DFT results

Mg3VO4 (P2/c), -3.6% isotropic strain within the (100) plane | r2SCAN+rVV10 | V/N 8.9 A^3/atom
TaNb3C2As2 (P3m1) | r2SCAN+SOC | V/N 14.3 A^3/atom
CaZrO3 (R3c) | DFT (PBEsol) | C33 198.4 GPa | C44 75.70 GPa | isotropic Poisson ratio (VRH) 0.289 | polycrystalline longitudinal sound velocity 7.467 km/s | polycrystalline transverse sound velocity 4.068 km/s | ΘD (elastic) 573.6 K
InAsO4 (Cmmm) | DFT (r2SCAN) | V/N 11.0 A^3/atom
Cu2CdSnSSe3 (Cm) | hybrid DFT (HSE06) | V/N 24.0 A^3/atom
Ge2HfO4 (P42/mbc) | DFT (PBEsol) (remark: doubtful) | directionally averaged hole effective mass (harmonic mean) 1.411 m_e
Na2RhO2F (P-3m1) | DFT (PBEsol) | minimum optical phonon frequency ω_min at the Γ point (imaginary modes negative) 115.2 cm^-1 | mean electronic dielectric constant ε∞ 4.932 | mean long-wavelength refractive index 2.221 | Δn (ne − no) -0.816
Ba3SSe2 (P-3m1) | hybrid DFT (HSE06) | V/N 35.3 A^3/atom